Simulation summary

PET-MAD-S 1.6+D3(BJ) (machine-learned potential) run on In2GaAs3 (space group Imm2, #44), (100)-oriented surface, t_film = 8.5 Å finished: surface energy per unit area = 0.7 J m-2
PET-MAD-S 1.6 (machine-learned potential) run on CaGa2Sb2 (space group R-3m, #166), (11-20)-oriented surface, t_film = 6.5 Å finished: surface energy per unit area = 0.8 J m-2
PBE run on TiFe3Co2 (space group Cmmm, #65), (100)-oriented surface, t_film = 4.0 Å (remark: doubtful) finished: surface energy per unit area = 2.2 J m-2
MACE-MPA-0 (machine-learned potential) run on TaTi (space group Pm-3m, #221), (110)-oriented surface, t_film = 6.9 Å finished: surface energy per unit area = 1.8 J m-2
rev-vdW-DF2 run on AlCu (space group R-3m, #166), (10-11)-oriented surface, t_film = 7.2 Å (remark: doubtful: it includes the strain energy of another functional's geometry) finished: surface energy per unit area = 1.1 J m-2
SevenNet-0 (machine-learned potential) run on zincblende mercury telluride, (110)-oriented surface, t_film = 11.7 Å finished: surface energy per unit area = 0.1 J m-2
MACE-MPA-0 (machine-learned potential) run on TiTa2Nb2N5 (space group C2/m, #12), (100)-oriented surface, t_film = 3.5 Å finished: surface energy per unit area = 1.8 J m-2
PBE+D3(BJ) run on alpha-quartz silica, (0001)-oriented surface, t_film = 7.3 Å (remark: doubtful: it includes the strain energy of another functional's geometry) finished: surface energy per unit area = 2.4 J m-2 [expt.: SiO2 (quartz, P3121): mean surface energy = 0.78 J/m² (powder)]